Computed values

Within r2SCAN+rVV10, an O atom (bonded to N, and to Al of the surface) of intact adsorbed N2O on bare alpha-Al2O3 (0001) (adsorbed at an areal density of 0.73/nm²) is found to have a length of the O–N bond of 1.20 Å, an oxygen–aluminum bond distance to the surface of 2.04 Å and a height z (z = 0 at the top heavy atom of the adsorbate-free surface) of 2.2 Å.

An O atom (bonded to N of the surface; accepting 2 H bonds from N) of adsorbed atomic O on (0001) surface of β-Si3N4 with NH2 and NH coverages of 6.0 and 6.0 nm⁻² (adsorbed at an areal density of 0.67/nm²) was studied in r2SCAN+rVV10 (remark: at best metastable, as a reacted form is lower), where its oxygen–nitrogen bond distance to the surface equals 1.40 Å, its shortest accepted hydrogen-bond distance r(H···A) with N as donor equals 1.72 Å and its height z (z = 0 at the top heavy atom of the adsorbate-free surface) equals 0.3 Å.

An O atom (bonded to N, and to Si of the surface) of intact adsorbed NO on (111)-oriented CoSi2 with a bare surface ending in the atomic planes Si, Co, Si (adsorbed at an areal density of 0.91/nm²) was studied in r2SCAN+rVV10, where its length of the O–N bond equals 1.43 Å, its oxygen–silicon bond distance to the surface equals 1.75 Å and its height z (z = 0 at the top heavy atom of the adsorbate-free surface) equals 1.3 Å.

Within r2SCAN+rVV10, a surface O atom (bonded to N of the adsorbate; 2.1 Å above the adsorbate-free surface's top heavy atom) beside reacted NF3 (split into NO (with O from the slab, with no bond to the surface) and 3 × F (on Zr)) on (-111)-oriented monoclinic ZrO2 after surface hydroxylation (4.5 × 10¹⁴ OH/cm² in bridging sites) (adsorbed at an areal density of 0.75/nm²) (remark: other products may be lower) is found to have a bond length between surface O and adsorbate N of 1.10 Å.